[PBE0] SnIn2Te (space group I-42d) (remark: doubtful: the gap is so narrow that the bands may be crossed or inverted): calculated bandgap = 0.11 eV
[SevenNet-l3i5 (machine-learned potential)] Rh2NiSb (space group I4/mmm): VRH shear modulus G = 45.52 GPa, VRH Young's modulus = 126.7 GPa, C11 = 246.3 GPa, C12 = 156.1 GPa, C13 = 177.1 GPa, C33 = 249.5 GPa